compound  symmetry  theory  result
SrKBP2O8  #9  DFT (r2SCAN)  average partial charge on potassium by Bader partitioning 0.89 e; average partial charge on strontium by Bader partitioning 1.72 e; average partial charge on boron by Bader partitioning 2.46 e; average partial charge on phosphorus by Bader partitioning 3.88 e; average partial charge on oxygen by Bader partitioning -1.60 e
ordered Na0.5Li1.5PaSe3  #12  DFT (r2SCAN)  6d orbital population per Pa atom (occupied states) 2.4; 5f orbital population per Pa atom (occupied states) 1.8; DOS-weighted average of E − E_VBM over occupied Pa 5f states -1.02 eV; 4p orbital population per Se atom (occupied states) 4.7; DOS-weighted average of E − E_VBM over occupied Se 4p states -2.97 eV
Bi3Ba4O11  #38  DFT (r2SCAN)  ε2 at 0.5 eV excluding the intraband (Drude) term 0.00; ε2 at 0.75 eV excluding the intraband (Drude) term 0.00; ε2 at 1 eV excluding the intraband (Drude) term 0.00; ε2 at 1.25 eV excluding the intraband (Drude) term 1.6; ε2 at 1.5 eV excluding the intraband (Drude) term 4.0; ε2 at 2 eV excluding the intraband (Drude) term 2.4
Sb2XeF12  #4  r2SCAN+rVV10  average partial charge on antimony by Bader partitioning 3.39 e; average partial charge on xenon by Bader partitioning 1.34 e; average partial charge on fluorine by Bader partitioning -0.68 e
Al2Ca2Se5  #164  r2SCAN+rVV10  Al–Se nearest-neighbor distance 2.28 angstrom; Ca–Se nearest-neighbor distance 2.85 angstrom
Zr7Co2Pd2  Imm2  DFT (r2SCAN)  reflectance at 450 nm 53 %; reflectance at 550 nm 56 %; reflectance at 633 nm 57 %; reflectance at 650 nm 58 %
Sn2PaLi3Se6  #12  r2SCAN with spin–orbit coupling  energy separation of the spin-split valence bands 0.00 meV; linear spin-splitting coefficient for holes 0.00 eV Å; conduction band spin-splitting energy 0.00 meV; spin-splitting coefficient αCB 0.00 eV Å
ordered Ba0.25Sr0.375Ca0.375  #155  DFT (r2SCAN)  Sr–Ca nearest-neighbor distance 3.90 angstrom; Ba–Ca nearest-neighbor distance 4.24 angstrom